CaOs2O6 (space group Pnma) / r2SCANh / volume: 12 Å³/atom
Na4CdO3 (space group Cc), (001) surface / r2SCAN+rVV10 (remark: may be polar) / surface energy: 0.7 J/m2
KNiO2 (space group C2/m) / r²SCAN / volume: 12 Å³/atom
Cs2SrHgBi2 (space group Pmc21), (120) surface / r²SCAN / surface energy: 0.3 J/m2
MnIr2Al4 (space group R-3m) / r²SCAN / volume: 15 Å³/atom
zinc tin antimonide (space group R3m), temperature: 300, doping: 20 / r²SCAN / complexity factor with 10²⁰ electrons per cm³ at 300 K: 4.1 / complexity factor with 10²⁰ holes per cm³ at 300 K: 1.9 / two-signed Seebeck coefficient at 300 K: -4 μV/K
ScHf3N5 (space group P-1) / r²SCAN / energy of formation: -1.9 eV/atom
cadmium dibromide (space group Pa-3) / r2SCAN+rVV10 / volume: 27 Å³/atom